Calculated properties

When the Pt(111)/w-Al$_{0.67}$Sc$_{0.33}$N(0001)/Pt(111) capacitor in short circuit (t = 8 cation planes, chain-ordered alloy with zigzag chains of the less abundant cation, fcc Pt lattice-matched to the film by strain, abrupt single-domain model, 1 ML Al replacing the outermost electrode plane at the top interface, P away from the top interface) is calculated with LDA on r2SCAN+rVV10 geometries (remark: not checked against measurements; an electrode reconstructed), the ΔΦ$_B$,n,top relative to the unmodified interface is 0.23 eV. When the breaking of the Al-N bond in a cluster model of AlN, Al(OH)$_2$(H$_2$O)-NH$_2$, on reaction with HF in the aqueous phase (3 added explicit waters, c(etchant) = 1 mol/L, via initial addition of the new group to the metal) is calculated with ωB97M-V/SMD//B3LYP-D4 (remark: this method missed its lab check; the metal has fewer neighbors than in many solids, so may react far more easily than its film; the metal may hold too few waters; ωB97M-V's barriers on metals are below measured ones), the electronic part (gas phase) of the Gibbs activation barrier at 25 °C is 18.0 kJ mol⁻¹, the continuum solvation contribution to ΔG‡ at 25 °C is 31.2 kJ mol⁻¹, the ΔZPE term of the free-energy barrier ΔG‡ at 25 °C is -11.8 kJ mol⁻¹, the thermal correction to ΔH‡ at 25 °C (ZPE not included) is 2.0 kJ mol⁻¹ and the contribution of the entropy of activation to ΔG‡ at 25 °C (−TΔS‡) is -5.9 kJ mol⁻¹.